First-principles data

compound; space group; case; theory; energy of substitution [eV]
Mg4IrZn; I4/mcm, tetragonal; Cu substitutional on Ir, 1 out of 8; MACE-MPA-0 (machine-learned potential); 1.16
pyrite-type lead dioxide; -; Rh substitutional on Pb, 1 out of 8; PET-OMat-S (machine-learned potential); 0.66
Co3Sn2Se2; R-3m, rhombohedral; Te substitutional on Se, 1 out of 8; PET-OMat-S (machine-learned potential); 0.88
Nb2AlC MAX phase; -; Y substitutional on Nb, 1 out of 16; PBEsol; 0.97